DFT results

According to optB88-vdW//rev-vdW-DF2, N$_2$O adsorbed at Ru(0001) with 3.1 nm⁻² of pre-adsorbed Me-amd (1.59 nm² cell, Me-amd: N,N'-dimethylacetamidinate) (remark: the same calculation in rev-vdW-DF2 missed its lab check on clean surfaces) has an E$_{ads}$ (negative if bound) of -1.21 eV.

According to rev-vdW-DF2, Ni(Me-amd)2 adsorbed on Ni/Si-terminated NiSi(111) precovered with 2.6 N(CH3)2 per nm² (1.54 nm² cell, Me-amd: N,N'-dimethylacetamidinate) (remark: this method missed its lab check on clean surfaces; the surface itself rearranges; a bond is so stretched that an adsorbate may be little more than its pieces; the layer rearranges into a higher form than its reference, and a lower one may exist) has an E$_{ads}$ (negative if bound) of -3.05 eV and a change in E$_{ads}$ with respect to the pristine surface (positive = less strongly bound) of 1.82 eV.

According to RPBE//rev-vdW-DF2, the SiH$_3$N(C(CH$_3$)(NCH$_3$))(CH$_3$) fragment on Co–Si-terminated CoSi$_2$ (110) (remark: the same calculation in rev-vdW-DF2 missed its lab check; some starts fell apart, so it may be short-lived) has an E$_{ads}$ (negative if bound) of 0.59 eV and a reaction energy of formation from gaseous CH$_4$, NH$_3$, SiH$_4$ and H$_2$ of 5.86 eV.

According to RPBE//rev-vdW-DF2, I adsorbed on the Si-terminated (112) surface of tetragonal MoSi$_2$ with 6.5 preadsorbed Br atoms per nm² (1.24 nm² cell) (remark: the same calculation in rev-vdW-DF2 missed its lab check on clean surfaces; the surface itself rearranges; the layer has a lower arrangement that the search missed) has an E$_{ads}$ (negative if bound) of -1.30 eV and a change in E$_{ads}$ with respect to the pristine surface (positive = less strongly bound) of 1.02 eV.

According to r2SCAN+rVV10//rev-vdW-DF2, BF$_3$/Rh(100) (remark: the same calculation in rev-vdW-DF2 missed its lab check) has an E$_{ads}$ (negative if bound) of -0.32 eV and a formation energy (gas-phase references: HF, BH$_3$, H$_2$) of -4.62 eV.

At the RPBE//rev-vdW-DF2 level, MoCp(CO)2(NO) adsorbed on Mo(321) precovered with 6.6 CO per nm² (1.67 nm² cell) (remark: the same calculation in rev-vdW-DF2 missed its lab check on clean surfaces) shows an E$_{ads}$ (negative if bound) of -1.50 eV.

According to rev-vdW-DF2, CH$_3$CH(CH$_3$)OH coadsorbed with EtCp on Ir(111) (EtCp preadsorbed at 1.9 nm⁻²) (1.61 nm² cell) (remark: this method missed its lab check on clean surfaces) has an E$_{ads}$ (negative if bound) of -0.71 eV.

According to rev-vdW-DF2, Si$_3$H$_8$ on CoSi(100) (Co/Si termination) precovered by N,N′-dimethylacetamidinate at 3.2 per nm² (1.56 nm² cell, Me-amd: N,N'-dimethylacetamidinate) (remark: this method missed its lab check on clean surfaces; it may split as it lands; the layer has a lower arrangement that the search missed) has an E$_{ads}$ (negative if bound) of -0.86 eV.

At the optB88-vdW//rev-vdW-DF2 level, HCl adsorbed on Si-terminated NiSi2(111) precovered with 8.7 Cl per nm² (1.15 nm² cell) (remark: the same calculation in rev-vdW-DF2 missed its lab check on clean surfaces; the surface itself rearranges) shows an E$_{ads}$ (negative if bound) of -0.22 eV and a change in E$_{ads}$ with respect to the pristine surface (positive = less strongly bound) of 0.01 eV.

According to optB88-vdW//rev-vdW-DF2, Cu(hfac)(cod) adsorbed on Al/Cu-terminated θ-CuAl2(101) (cod: 1,5-cyclooctadiene, hfac: hexafluoroacetylacetonate) (remark: the same calculation in rev-vdW-DF2 missed its lab check) has an E$_{ads}$ (negative if bound) of -2.68 eV and a formation energy referenced to solid Cu and gas-phase CH$_4$, H$_2$O, HF and H$_2$ of 14.87 eV.

According to RPBE//rev-vdW-DF2, NiCp(NO) adsorbed on Al/Ni-terminated NiAl(110) precovered with 12.8 Al per nm² (0.94 nm² cell) (remark: the same calculation in rev-vdW-DF2 missed its lab check on clean surfaces; the surface itself rearranges) has an E$_{ads}$ (negative if bound) of -1.77 eV.

At the r2SCAN+rVV10//rev-vdW-DF2 level, SiHCl3 adsorbed on Ni-terminated δ-Ni2Si(100) (axes b < a < c) precovered with 22.9 Ni per nm² (1.05 nm² cell) (remark: the same calculation in rev-vdW-DF2 missed its lab check on clean surfaces; may include the slab's own magnetism; an adsorbed state may be short-lived; it may split as it lands) shows an E$_{ads}$ (negative if bound) of -1.13 eV.

At the r2SCAN+rVV10 level, W(NtBu)2(NMe2)2 adsorbed on Ge(100)-(2×1), with one H on each dimer atom (coverage 0.39 per nm², intact) (remark: not checked against measurements) shows an adsorption energy E$_{ads}$ (negative = exothermic) of -0.73 eV.

At the HSE06-D3//r2SCAN+rVV10 level, ZrCl$_4$ on 1 ML F-capped Si(111) (one F atop each top Si) (coverage 0.87 per nm², intact) (remark: not checked against measurements; an idealized termination; at best metastable, as a reacted form is lower in r2SCAN+rVV10) shows an adsorption energy E$_{ads}$ (negative = exothermic) of -0.47 eV.

At the ωB97M-V//r2SCAN+rVV10 level, O$_3$ on GaN(0001) with 0.75 Cl per top Ga atom (coverage 0.95 per nm², intact) (remark: not checked against measurements; distant slab atoms move, so it may depend on the cell's size; the slab has an unscreened polarization field; at best metastable, as a reacted form is lower in r2SCAN+rVV10) shows an adsorption energy E$_{ads}$ (negative = exothermic) of 0.09 eV.

At the optB88-vdW//rev-vdW-DF2 level, HI adsorbed on an aluminum-terminated RuAl(100) slab precovered with 13.0 oxygen atoms per nm² (1.07 nm² cell) (remark: the same calculation in rev-vdW-DF2 missed its lab check on clean surfaces; the surface itself rearranges; the layer rearranges into a lower form than its reference; the layer has a lower arrangement that the search missed; may include a further rebuilding of the surface) shows an E$_{ads}$ (negative if bound) of -0.40 eV and a change in E$_{ads}$ with respect to the pristine surface (positive = less strongly bound) of -0.01 eV.

According to r2SCAN+rVV10, CF$_2$ adsorbed on hydroxylated m-ZrO$_2$(001), 7.5 bridging OH nm⁻² (coverage 0.93 per nm², intact) (remark: not checked against measurements; at best metastable, as a reacted form is lower in r2SCAN+rVV10) has an adsorption energy E$_{ads}$ (negative = exothermic) of -1.53 eV.

At the HSE06-D3//r2SCAN+rVV10 level, CoCp2 adsorbed on hydroxylated monoclinic HfO2(001), with 7.6 bridging OH per nm² (coverage 0.95 per nm², intact) (remark: not checked against measurements) shows an adsorption energy E$_{ads}$ (negative = exothermic) of -0.83 eV.

At the optB88-vdW//rev-vdW-DF2 level, N(CH$_3$)$_2$-precovered (3.7 nm⁻²), Si-terminated Mo$_3$Si(110) with adsorbed SiH$_3$N(CH$_3$)$_2$ (1.35 nm² cell) (remark: the same calculation in rev-vdW-DF2 missed its lab check on clean surfaces; the layer rearranges into a higher form than its reference, and a lower one may exist; the search may have missed a lower arrangement of the layer) shows an E$_{ads}$ (negative if bound) of -1.37 eV and a change in E$_{ads}$ with respect to the pristine surface (positive = less strongly bound) of 0.73 eV.

At the vdW-DF2 level, OH adsorbed on bare TaC(100) (coverage 0.78 per nm², intact) (remark: the same calculation in r2SCAN+rVV10 missed its lab check) shows an adsorption energy E$_{ads}$ (negative = exothermic) of -4.00 eV.